With r2SCAN+rVV10, we obtain for rhombohedral AsSi3Te4Y8 (#166) a barycentre of the filled part of the As 4p band referenced to the Fermi energy of -2.91 eV, a 5s orbital population per Te atom (occupied states) of 1.6, a barycentre of the filled part of the Te 5s band referenced to the Fermi energy of -12.08 eV, a 5p orbital population per Te atom (occupied states) of 4.6 and a barycentre of the filled part of the Te 5p band referenced to the Fermi energy of -3.72 eV. Calculations on rhombohedral AsSi3Te3Y8 (#166) with r2SCAN+rVV10 yield a barycentre of the filled part of the As 4p band referenced to the Fermi energy of -2.83 eV, a 5s orbital population per Te atom (occupied states) of 1.6, a barycentre of the filled part of the Te 5s band referenced to the Fermi energy of -12.15 eV, a 5p orbital population per Te atom (occupied states) of 4.5 and a barycentre of the filled part of the Te 5p band referenced to the Fermi energy of -3.80 eV. Calculations on tetragonal Bi8Cu3La4 (#115) with r2SCAN+rVV10 yield a barycentre of the filled part of the Bi 6s band referenced to the Fermi energy of -10.82 eV, a 6p orbital population per Bi atom (occupied states) of 3.4 and a barycentre of the filled part of the Bi 6p band referenced to the Fermi energy of -2.42 eV. With r2SCAN+rVV10, we obtain for La4GeAs2Se (P2/m) a barycentre of the filled part of the Se 4p band referenced to the Fermi energy of -3.60 eV. Calculations on hexagonal C2GeSc4Zn (#187) with r²SCAN yield a barycentre of the filled part of the Ge 4p band referenced to the Fermi energy of -2.13 eV, a 2p orbital population per C atom (occupied states) of 3.5 and a barycentre of the filled part of the C 2p band referenced to the Fermi energy of -2.11 eV. Calculations on rhombohedral AsPY2 (#166) with r²SCAN yield a barycentre of the filled part of the P 3p band referenced to the Fermi energy of -2.33 eV. Calculations on monoclinic GeTe2Y3 (#15) with r2SCAN+rVV10 yield a barycentre of the filled part of the Te 5s band referenced to the Fermi energy of -12.60 eV, a 5p orbital population per Te atom (occupied states) of 4.5 and a barycentre of the filled part of the Te 5p band referenced to the Fermi energy of -4.27 eV. With r2SCAN+rVV10, we obtain for orthorhombic Ag2HgS2SnTe2 (#42) a barycentre of the filled part of the S 3p band referenced to the Fermi energy of -3.60 eV.